Q: What does HSE06 give for a neutral N vacancy defect (v_N) (site 1 of 3) in trigonal Nb5MoC3N3 (space group P3m1, no. 156) (pure-element reservoirs, 48-atom supercell) (remark: doubtful: it includes the strain energy of another functional's geometry)?
A: The E_form is 2.25 eV.

Q: What does SOGGA give for a neutral Zr vacancy defect (v_Zr) in trigonal Hf2ZrS4Te2 (space group P3m1, no. 156) (pure-element reservoirs, 36-atom supercell) (remark: doubtful: it includes the strain energy of another functional's geometry)?
A: The E_form is 4.79 eV.

Task: estimate the PET-OMat-S (machine-learned potential) result for a neutral C vacancy defect (v_C) in tetragonal Zr5C2N3 (space group I4/mmm, no. 139) (pure-element reservoirs, 50-atom supercell).
Answer: E_form 1.48 eV

Q: What does r²SCAN give for a neutral Sb-on-In antisite (Sb_In) in tetragonal In2SbBi (space group P-4m2, no. 115) (pure-element reservoirs, 32-atom supercell)?
A: The E_form is 1.50 eV.

Q: What does r²SCAN give for a neutral Ba vacancy (13-fold site) in Ba4BiTeO (space group Cmcm) (28-atom cell, from the pure elements)?
A: The E_form is 0.54 eV.

Task: estimate the optB86b-vdW result for a neutral Ru-on-Al antisite (Ru_Al) in tetragonal RuCuAl4 (space group P4/mmm, no. 123) (pure-element reservoirs, 24-atom supercell) (remark: doubtful: it includes the strain energy of another functional's geometry).
Answer: E_form 1.18 eV

Q: What does revTPSS give for a neutral Si vacancy defect (v_Si) in rhombohedral MoSiC2 (space group R3m, no. 160) (pure-element reservoirs, 28-atom supercell) (remark: doubtful: it includes the strain energy of another functional's geometry)?
A: The E_form is 3.82 eV.

Task: estimate the r²SCAN result for a neutral La vacancy defect (v_La) in tetragonal La2Pd3AuAs4 (space group P-4m2, no. 115) (pure-element reservoirs, 30-atom supercell).
Answer: E_form 4.60 eV

Task: estimate the PET-MAD-S 1.6 (machine-learned potential) result for a neutral Ge vacancy (site 5 of 5) in Ge5S2Se2Te (space group Cm) (30-atom cell, from the pure elements) (remark: doubtful: it relaxed to a cell whose proportions differ from the given one's by over 8%).
Answer: E_form -0.24 eV

Q: What does AM05 give for a neutral Rh vacancy defect (v_Rh) (site 3 of 3) in tetragonal ordered LaRh2Ga1.5Al0.5 (space group P-4m2, no. 115) (pure-element reservoirs, 30-atom supercell) (remark: doubtful: it includes the strain energy of another functional's geometry)?
A: The E_form is 1.82 eV.

Q: What does optB88-vdW give for a neutral Sn interstitial in Nb5SnGe2 (space group Fmmm) (32-atom cell, from the pure elements) (remark: doubtful: it includes the strain energy of another functional's geometry)?
A: The E_form is 5.43 eV.

Task: estimate the AM05 result for a neutral Se vacancy defect (v_Se) (site 3 of 3) in trigonal ordered NaNbSe1.5S0.5 (space group P3m1, no. 156) (pure-element reservoirs, 32-atom supercell) (remark: doubtful: it includes the strain energy of another functional's geometry).
Answer: E_form 4.02 eV

Task: estimate the r2SCAN+rVV10 result for a neutral F vacancy defect (v_F) in a sheet of YFBr2 (pure-element reservoirs, 36-atom supercell) (remark: doubtful: it includes the strain energy of another functional's geometry).
Answer: E_form 6.97 eV

Task: estimate the AM05 result for neutral interstitial Ti (Ti_i) in trigonal Ti2S3 (dititanium trisulfide) (space group P-31c, no. 163) (titanium-rich, 40 atoms/cell) (remark: doubtful: it includes the strain energy of another functional's geometry).
Answer: E_form -1.63 eV

Task: estimate the r2SCAN+SOC result for a neutral vanadium vacancy defect (Va_V) (site 1 of 4) in triclinic V8GaC4 (space group P-1, no. 2) (pure-element reservoirs, 26-atom supercell) (remark: doubtful: it includes the strain energy of another functional's geometry).
Answer: E_form 3.66 eV

Q: What does PBEsol give for a neutral F vacancy defect (v_F) (6-fold site) in tetragonal Fr2ZnF5 (space group P4/mmm, no. 123) (pure-element reservoirs, 32-atom supercell)?
A: The E_form is 0.54 eV.

Task: estimate the BLYP result for a neutral Bi vacancy defect (v_Bi) (site 1 of 2) in orthorhombic Sc4AsBi3 (space group Cmmm, no. 65) (pure-element reservoirs, 32-atom supercell) (remark: doubtful: it includes the strain energy of another functional's geometry).
Answer: E_form 1.84 eV

Task: estimate the PBEsol result for a neutral Sn vacancy (next to 8 In and 4 Sn) in In4Sn5 (space group I4/mmm) (27-atom cell, In-rich).
Answer: E_form 0.48 eV

Q: What does HSE06 give for a neutral vanadium vacancy defect (Va_V) (next to 8 V) in cubic V7Ru (space group Im-3m, no. 229) (ruthenium-rich, 32 atoms/cell) (remark: doubtful: it includes the strain energy of another functional's geometry)?
A: The E_form is 2.25 eV.

Task: estimate the PBEsol result for a neutral Rb vacancy in RbVSe2 (space group Fddd) (32-atom cell, from the pure elements).
Answer: E_form 1.96 eV

Q: What does r²SCAN give for a neutral Sc vacancy defect (Va_Sc) (site 1 of 2) in triclinic Sc2ZnVO6 (space group P1, no. 1) (pure-element reservoirs, 30-atom supercell)?
A: The E_form is 7.51 eV.

Q: What does HSE06 give for a neutral Ga vacancy defect (v_Ga) (site 2 of 3) in orthorhombic Sr4Ga3Ge (space group Pmm2, no. 25) (pure-element reservoirs, 32-atom supercell) (remark: doubtful: it includes the strain energy of another functional's geometry)?
A: The E_form is 1.29 eV.

Q: What does r²SCAN give for a neutral Mg-on-Ru antisite (Mg_Ru) in monoclinic Ca2MgRuO6 (space group C2/m, no. 12) (pure-element reservoirs, 40-atom supercell)?
A: The E_form is 2.29 eV.

Task: estimate the r²SCAN result for a neutral Zr vacancy defect (v_Zr) (site 1 of 3) in orthorhombic Zr5Ru6Al (space group Immm, no. 71) (pure-element reservoirs, 24-atom supercell).
Answer: E_form 5.01 eV